Computed values

Calculations on Rh2VIn [Fm-3m] with r2SCAN meta-GGA yield a density of 10.08 g/cm^3, a formation energy with respect to competing phases of 73 meV/atom, a cohesive energy (E_coh) of 4.89 eV per atom and a total density of states (TDOS) at E_F of 0.67 per eV per atom. Calculations on Y2TiO3(O2)2 [Immm] with r²SCAN+rVV10 yield a density of 4.54 g/cm^3, a formation energy with respect to competing phases of 228 meV/atom and a cohesive energy (E_coh) of 6.17 eV per atom. Calculations on CeCoInCl6 [Pc] with HSE06 hybrid DFT yield an average altermagnetic spin splitting (HSE06) of 0.026 eV. Calculations on CrRuO5 [P-1] with r²SCAN+rVV10 yield a formation energy per atom of -1.45 eV per atom. With r²SCAN+rVV10, we obtain for BaGe2NbN5 [R3m] a theoretical direct band gap of 1.14 eV. Calculations on Ti15CrC16 [Im-3m] (double counting: fixed, bands: pbesol, kelvin: 600) with PBEsol+DMFT at 600 K with a fixed double counting, paramagnetic yield a DMFT spectral gap in the paramagnetic state of 0.0 eV, a correlation-induced mass enhancement calculated with DMFT of 1.49, a DMFT electronic specific heat coefficient per formula unit of 38.5 mJ/(mol K²), a largest screened local moment along one axis from paramagnetic DMFT of 1.11 μ_B and a largest unscreened (instantaneous) local moment along one axis within DMFT of 2.14 μ_B. With AFQMC on cohesion (with the RPA's size correction), we obtain for barium zirconium oxide [I4/mcm] an E_coh (AFQMC) of 6.88 eV per atom and a fraction of the cohesive energy due to electron correlation of 33 %. Calculations on the (001) surface of HfFe2Si2 [Pbcm] with r2SCAN meta-GGA yield a work function Φ of 4.35 eV. Calculations on Y6CrGe [C2/m] with r2SCAN meta-GGA yield a volume of 28.8 A^3/atom. With HSE06 hybrid DFT, we obtain for yttrium cyanamide [C2/m] a theoretical band gap of 3.57 eV. Calculations on CuAs3 [I-42d] with r²SCAN+rVV10 yield a net magnetic moment μ of 0.00 μ_B/atom. Calculations on Mn2P [Fm-3m] with r2SCAN meta-GGA yield a net magnetic moment μ of 0.00 μ_B/atom. Calculations on SrAgNbO4 [Pmc21] with r2SCAN meta-GGA yield a formation energy per atom of -2.50 eV per atom. Calculations on Sc2MgGeP4 [Pc] with r²SCAN+rVV10 yield a net magnetic moment μ of 0.00 μ_B/atom. Calculations on Zn3MoO5 [Pca21] with r2SCAN meta-GGA yield a density of 6.18 g/cm^3, a formation energy with respect to competing phases of 54 meV/atom, a cohesive energy (E_coh) of 4.45 eV per atom and a total density of states (TDOS) at E_F of 0.06 per eV per atom. With r2SCAN meta-GGA, we obtain for MgCo [Fd-3m] a density of 4.54 g/cm^3, a formation energy with respect to competing phases of 41 meV/atom, a cohesive energy (E_coh) of 3.18 eV per atom and a total density of states (TDOS) at E_F of 0.75 per eV per atom. With r²SCAN+U, we obtain for AgCo(SeO3)2 [P21/c] a density of 5.57 g/cm^3 and a formation energy with respect to competing phases of 25 meV/atom. With r²SCAN+U, we obtain for Zn3CoO4 [P3m1] an E(lowest collinear) − E(spin spiral) of 2.2 meV per magnetic atom, a pitch length of the magnetic spiral of 5 Å, a canting angle from collinear alignment of the spin spiral's closest spins that rotate relative to each other of 77 ° and a spin-spiral rotation angle per unit length of 746 ° per nm. Calculations on Sc3AsO6 [P-1] with r²SCAN+rVV10 yield a formation energy per atom of -3.23 eV per atom. With r2SCAN meta-GGA, we obtain for Mo2Mn2CuAl2B2 [Cmmm] a formation energy per atom of -0.34 eV per atom. Calculations on AgCd2InS4 [Pmn21] with r²SCAN+rVV10 yield a theoretical band gap of 1.22 eV. Calculations on LaAu2InO4 [P-3c1] with r2SCAN meta-GGA yield a net magnetic moment μ of 0.00 μ_B/atom. Calculations on Mg4Co8Si16O39(OCN)F9 [P1] with r²SCAN+U+rVV10 yield a volume of 14.3 A^3/atom. Calculations on Rh7V3O20 [Cmmm] with r2SCAN meta-GGA yield a maximum magnetic moment on an individual atom of 0.22 μ_B, a spontaneous magnetization of 0.09 T and an abs((N_↑ − N_↓)/(N_↑ + N_↓)) at E_F of 10 %.